{"formula": "RaAu2F8", "sg": "I-4", "case": "197Au Mössbauer spectrum", "xc": "r²SCAN", "ΔEQ(Au) [mm/s]": -1.71, "Vzz at the Au nucleus [×10²¹ V/m²]": -16.1, "quadrupole asymmetry parameter for gold": 0.16}
{"formula": "AuAsO3", "sg": "C2/m, monoclinic", "case": "197Au nuclear gamma resonance (NGR) spectrum", "xc": "r²SCAN", "ΔEQ(Au) [mm/s]": -1.73, "Vzz at the Au nucleus [×10²¹ V/m²]": -16.3, "quadrupole asymmetry parameter for gold": 0.00}